First-principles data

crystal	system	method	remark	enthalpy at 298 K with respect to the infinitely separated reactants [kJ mol⁻¹]
reactant complex of the gas-phase protolysis Ir(EtCp)(cod) + CH3OH → Ir(CH3O)(cod) + EtCpH	singlet; EtCpH: 1-ethylcyclopentadiene, cod: 1,5-cyclooctadiene	PBE0-D3(BJ)//ωB97X-D3(BJ)	not checked against measurements	-26.4
reactant complex of the gas-phase ligand exchange Mo(CH2CHCH2)Cp(CO)2 + AlCl3 → Mo(CH2CHCH2)Cl(CO)2 + AlCpCl2	singlet state	r2SCAN-D4//ωB97X-D3(BJ)	not checked against measurements	-110.2
the reactant complex of the gas-phase ligand exchange Ni(CH2CHCH2)Cp + AlCl3 → Ni(CH2CHCH2)Cl + AlCpCl2	singlet	r2SCAN-D4//ωB97X-D3(BJ)	not checked against measurements; spin-contaminated	-78.6
prereaction complex for the insertion InCl3(g) + SiF2(g) → In(SiClF2)Cl2(g)	singlet state	PW6B95-D3(BJ)//ωB97X-D3(BJ)	not checked against measurements	-49.9